trigonal As$_{2}$Cr$_{2}$Cu [P3m1, #156] / r2SCAN+rVV10 / formation energy from the elements -0.14 eV per atom
rhombohedral Co$_{9}$MnSi$_{2}$Tm$_{5}$Zr [R3m, #160], spin polarisation off / DFT-r2SCAN / formation energy from the elements -0.27 eV per atom
orthorhombic OsRhS$_{5}$Y [Pca2$_{1}$, #29] / r2SCAN+rVV10 / formation energy from the elements -0.98 eV per atom
rhombohedral GeSb$_{4}$Se$_{4}$ [R$\bar{3}$m, #166] / r2SCAN+D4 / formation energy from the elements -0.17 eV per atom
Mn7C [#10] / DFT-r2SCAN / formation energy from the elements 0.00 eV per atom
orthorhombic vanadium disilicide [Cmcm, #63] / DFT-r2SCAN / formation energy from the elements -0.28 eV per atom; vs experiment: VSi2 (P6222): formation enthalpy = -30 kcal/mol (298 K)
monoclinic BLa$_{2}$N$_{3}$Zn$_{2}$ [C2/m, #12] / DFT-r2SCAN / formation energy from the elements -1.13 eV per atom
tetragonal B$_{2}$CoW$_{2}$ [P4/mbm, #127] / DFT-r2SCAN / formation energy from the elements -0.32 eV per atom